gaseous SnCl2(NH3), name: amminedichlorotin | binary-encounter-Bethe (BEB) theory on Hartree-Fock orbitals with an ωB97M-V threshold (remark: not checked against measurements) | σ_max (total electron-impact ionization): 13.5 Å² | electron energy E_max at peak ionization cross section: 65 eV
gaseous W(SiMe3)F5, name: pentafluoro(trimethylsilyl)tungsten | binary-encounter-Bethe (BEB) theory on Hartree-Fock orbitals with an ωB97M-V threshold (remark: not checked against measurements; Hartree-Fock's electronic state may differ from DFT's) | σ_max (total electron-impact ionization): 18.7 Å² | electron energy E_max at peak ionization cross section: 94 eV
gaseous FCO, name: fluoroformyl radical | binary-encounter-Bethe (BEB) theory on Hartree-Fock orbitals with an ωB97M-V threshold | σ_max (total electron-impact ionization): 3.63 Å²
gaseous RuI(CO)4, name: tetracarbonyliodoruthenium | binary-encounter-Bethe (BEB) theory on Hartree-Fock orbitals with an ωB97M-V threshold (remark: not checked against measurements; Hartree-Fock's electronic state may differ from DFT's) | σ_max (total electron-impact ionization): 19.2 Å² | electron energy E_max at peak ionization cross section: 81 eV
gaseous Zr(CH2SiMe3)Cl3, name: trichloro(trimethylsilylmethyl)zirconium | binary-encounter-Bethe (BEB) theory on Hartree-Fock orbitals with an ωB97M-V threshold (remark: not checked against measurements; Hartree-Fock's electronic state may differ from DFT's) | σ_max (total electron-impact ionization): 26.7 Å² | electron energy E_max at peak ionization cross section: 72 eV
gaseous RhO3, name: rhodium trioxide | binary-encounter-Bethe (BEB) theory on Hartree-Fock orbitals with an ωB97M-V threshold (remark: not checked against measurements; its ionization threshold is unsure; Hartree-Fock's electronic state may differ from DFT's; spin-contaminated) | σ_max (total electron-impact ionization): 7.49 Å² | electron energy E_max at peak ionization cross section: 104 eV
gaseous MoF3Cl2, name: dichlorotrifluoromolybdenum | binary-encounter-Bethe (BEB) theory on Hartree-Fock orbitals with an ωB97M-V threshold (remark: not checked against measurements; its ionization threshold is unsure; Hartree-Fock's electronic state may differ from DFT's) | σ_max (total electron-impact ionization): 11.8 Å² | electron energy E_max at peak ionization cross section: 93 eV
gaseous TaF3Cl, name: chlorotrifluorotantalum | binary-encounter-Bethe (BEB) theory on Hartree-Fock orbitals with an ωB97M-V threshold (remark: not checked against measurements; Hartree-Fock's electronic state may differ from DFT's) | σ_max (total electron-impact ionization): 9.08 Å² | electron energy E_max at peak ionization cross section: 98 eV
gaseous In(NMe2)2, name: bis(dimethylamido)indium | binary-encounter-Bethe (BEB) theory on Hartree-Fock orbitals with an ωB97M-V threshold (remark: not checked against measurements; its ionization threshold is unsure) | σ_max (total electron-impact ionization): 20.0 Å² | electron energy E_max at peak ionization cross section: 76 eV
gaseous SO3, name: sulfur trioxide | binary-encounter-Bethe (BEB) theory on Hartree-Fock orbitals with an ωB97M-V threshold (remark: not checked against measurements) | σ_max (total electron-impact ionization): 5.69 Å² | electron energy E_max at peak ionization cross section: 105 eV
gaseous Fe(C4H6)(CO)2, name: (butadiene)dicarbonyliron | binary-encounter-Bethe (BEB) theory on Hartree-Fock orbitals with an ωB97M-V threshold (remark: not checked against measurements; Hartree-Fock's electronic state may differ from DFT's; a ground state's spin is unsure) | σ_max (total electron-impact ionization): 16.7 Å² | electron energy E_max at peak ionization cross section: 88 eV
gaseous GeH3(OSiMe3), name: (trimethylsiloxy)germane | binary-encounter-Bethe (BEB) theory on Hartree-Fock orbitals with an ωB97M-V threshold (remark: not checked against measurements) | σ_max (total electron-impact ionization): 17.1 Å² | electron energy E_max at peak ionization cross section: 73 eV
gaseous MoCp(CO)3, name: tricarbonyl(cyclopentadienyl)molybdenum | binary-encounter-Bethe (BEB) theory on Hartree-Fock orbitals with an ωB97M-V threshold (remark: not checked against measurements; its ionization threshold is unsure; Hartree-Fock's electronic state may differ from DFT's) | σ_max (total electron-impact ionization): 22.8 Å² | electron energy E_max at peak ionization cross section: 82 eV
gaseous InMe2(NSi2H6), name: (disilylamido)dimethylindium | binary-encounter-Bethe (BEB) theory on Hartree-Fock orbitals with an ωB97M-V threshold (remark: not checked against measurements) | σ_max (total electron-impact ionization): 19.9 Å² | electron energy E_max at peak ionization cross section: 70 eV
gaseous Ru(O2CH)3, name: tris(formato)ruthenium | binary-encounter-Bethe (BEB) theory on Hartree-Fock orbitals with an ωB97M-V threshold (remark: not checked against measurements; its ionization threshold is unsure; Hartree-Fock's electronic state may differ from DFT's) | σ_max (total electron-impact ionization): 17.0 Å² | electron energy E_max at peak ionization cross section: 99 eV
gaseous Pt(O2CH)2, name: bis(formato)platinum | binary-encounter-Bethe (BEB) theory on Hartree-Fock orbitals with an ωB97M-V threshold (remark: not checked against measurements; Hartree-Fock's electronic state may differ from DFT's) | σ_max (total electron-impact ionization): 13.8 Å² | electron energy E_max at peak ionization cross section: 94 eV
gaseous WCl3(NH2), name: amidotrichlorotungsten | binary-encounter-Bethe (BEB) theory on Hartree-Fock orbitals with an ωB97M-V threshold (remark: not checked against measurements; Hartree-Fock's electronic state may differ from DFT's) | σ_max (total electron-impact ionization): 15.8 Å² | electron energy E_max at peak ionization cross section: 74 eV
gaseous SiMe3(NCO), name: (isocyanato)trimethylsilane | binary-encounter-Bethe (BEB) theory on Hartree-Fock orbitals with an ωB97M-V threshold (remark: not checked against measurements) | σ_max (total electron-impact ionization): 15.5 Å² | electron energy E_max at peak ionization cross section: 78 eV
gaseous SnCl3(acac), name: (acetylacetonato)trichlorotin | binary-encounter-Bethe (BEB) theory on Hartree-Fock orbitals with an ωB97M-V threshold (remark: not checked against measurements) | σ_max (total electron-impact ionization): 24.9 Å² | electron energy E_max at peak ionization cross section: 78 eV
gaseous Sn(hmds), name: (bis(trimethylsilyl)amido)tin | binary-encounter-Bethe (BEB) theory on Hartree-Fock orbitals with an ωB97M-V threshold (remark: not checked against measurements) | σ_max (total electron-impact ionization): 29.8 Å² | electron energy E_max at peak ionization cross section: 68 eV
gaseous AgCl, name: silver monochloride | binary-encounter-Bethe (BEB) theory on Hartree-Fock orbitals with an ωB97M-V threshold (remark: not checked against measurements; Hartree-Fock's electronic state may differ from DFT's) | σ_max (total electron-impact ionization): 8.85 Å² | electron energy E_max at peak ionization cross section: 71 eV
gaseous Ga(O2CH), name: (formato)gallium | binary-encounter-Bethe (BEB) theory on Hartree-Fock orbitals with an ωB97M-V threshold (remark: not checked against measurements) | σ_max (total electron-impact ionization): 7.36 Å² | electron energy E_max at peak ionization cross section: 90 eV
gaseous GeF2Br, name: bromodifluorogermyl radical | binary-encounter-Bethe (BEB) theory on Hartree-Fock orbitals with an ωB97M-V threshold (remark: not checked against measurements) | σ_max (total electron-impact ionization): 7.92 Å² | electron energy E_max at peak ionization cross section: 82 eV
gaseous AlH(SMe), name: hydrido(methanethiolato)aluminium | binary-encounter-Bethe (BEB) theory on Hartree-Fock orbitals with an ωB97M-V threshold (remark: not checked against measurements) | σ_max (total electron-impact ionization): 10.7 Å² | electron energy E_max at peak ionization cross section: 58 eV
gaseous AlMe2, name: dimethylaluminium | binary-encounter-Bethe (BEB) theory on Hartree-Fock orbitals with an ωB97M-V threshold (remark: not checked against measurements) | σ_max (total electron-impact ionization): 9.81 Å² | electron energy E_max at peak ionization cross section: 62 eV
gaseous Y(OH)2, name: dihydroxoyttrium | binary-encounter-Bethe (BEB) theory on Hartree-Fock orbitals with an ωB97M-V threshold (remark: not checked against measurements; Hartree-Fock's electronic state may differ from DFT's) | σ_max (total electron-impact ionization): 8.53 Å² | electron energy E_max at peak ionization cross section: 72 eV
gaseous GaMe2(PH3), name: dimethyl(phosphine)gallium | binary-encounter-Bethe (BEB) theory on Hartree-Fock orbitals with an ωB97M-V threshold (remark: not checked against measurements) | σ_max (total electron-impact ionization): 14.5 Å² | electron energy E_max at peak ionization cross section: 66 eV
gaseous Ga(EtCp)Me2, name: (ethylcyclopentadienyl)dimethylgallium | binary-encounter-Bethe (BEB) theory on Hartree-Fock orbitals with an ωB97M-V threshold (remark: not checked against measurements) | σ_max (total electron-impact ionization): 25.0 Å² | electron energy E_max at peak ionization cross section: 74 eV
gaseous AlCl3(NHMe2), name: trichloro(dimethylamine)aluminium | binary-encounter-Bethe (BEB) theory on Hartree-Fock orbitals with an ωB97M-V threshold (remark: not checked against measurements) | σ_max (total electron-impact ionization): 19.0 Å² | electron energy E_max at peak ionization cross section: 72 eV
gaseous AlMe(hfac), name: (hexafluoroacetylacetonato)(methyl)aluminium | binary-encounter-Bethe (BEB) theory on Hartree-Fock orbitals with an ωB97M-V threshold (remark: not checked against measurements) | σ_max (total electron-impact ionization): 20.0 Å² | electron energy E_max at peak ionization cross section: 102 eV
gaseous Sc(NH2)2, name: diamidoscandium | binary-encounter-Bethe (BEB) theory on Hartree-Fock orbitals with an ωB97M-V threshold (remark: not checked against measurements; Hartree-Fock's electronic state may differ from DFT's) | σ_max (total electron-impact ionization): 9.69 Å² | electron energy E_max at peak ionization cross section: 67 eV
gaseous ReF4, name: rhenium tetrafluoride | binary-encounter-Bethe (BEB) theory on Hartree-Fock orbitals with an ωB97M-V threshold (remark: not checked against measurements; Hartree-Fock's electronic state may differ from DFT's) | σ_max (total electron-impact ionization): 7.64 Å² | electron energy E_max at peak ionization cross section: 118 eV